Computed values

* fcc Co(111) on SnSe2(0001): r2SCAN+rVV10 with HSE06 band edges (remark: this method failed a lab check: a barrier's change between two metals on one substrate) φ_Bn 0.13 eV, φ_Bp 1.14 eV
* K(100) on Ta3N5(110): r2SCAN+rVV10 with HSE06 band edges (remark: this method failed a lab check: a barrier's change between two metals on one substrate) φ_Bn 0.20 eV, φ_Bp 2.04 eV
* Pb(100) on Sb2S3(100): r2SCAN+rVV10 with HSE06 band edges (remark: this method failed a lab check: a barrier's change between two metals on one substrate) φ_Bn 0.23 eV, φ_Bp 1.56 eV
* PdCu on Si(001): r2SCAN with HSE06 band edges (remark: this method failed its lab check) φ_Bn 0.59 eV, φ_Bp 0.53 eV
* YSi on Si(111), with segregated As: r2SCAN with HSE06 band edges (remark: this method failed its lab check) φ_Bn 0.40 eV, φ_Bp 0.71 eV
* IrSi on α-Ga2O3(11-20): r2SCAN with HSE06 band edges (remark: this method failed its lab check) φ_Bn 0.64 eV, φ_Bp 3.98 eV
* Mg3La/c-BN(110) interface: r2SCAN with HSE06 band edges (remark: this method failed its lab check) φ_Bn 2.27 eV, φ_Bp 3.51 eV
* ThNi2(10-10) on Sr2Nb2O7(010): r2SCAN+rVV10 with HSE06 band edges (remark: this method failed a lab check: a barrier's change between two metals on one substrate) φ_Bn -0.12 eV, φ_Bp 4.18 eV